VTiTaO6 [P42nm]; MACE-MPA-0 (machine-learned potential); Voigt–Reuss–Hill shear modulus: 88.59 GPa; E_VRH: 231.4 GPa; elastic constant C11: 253.6 GPa; elastic constant C12: 165.1 GPa; elastic constant C13: 145.9 GPa; elastic constant C33: 391.3 GPa
SrCaMo2O8 [I-4]; GGA-PBEsol; static ε_r: 11
rhombohedral sodium bismuth sulfide [R3̄m]; r²SCAN; crystallographic density D_x: 5.144 g/cm3; avg. NN distance r_NN: 2.859 Å; a-axis lattice constant: 4.044 Å; c-axis lattice parameter: 20.25 Å; average distance from the S site to its 6 nearest neighbors: 2.881 Å
PbSi3C3Sn [Pm], +2% biaxial strain in the (001) plane, other dimensions held; DFT-LDA; electronic DOS in a window of about ±0.2 eV centered on the Fermi energy: 0.264 states/eV per atom; strain energy E_s: 10.58 meV atom⁻¹; average in-plane stress (tensile positive): 5.396 GPa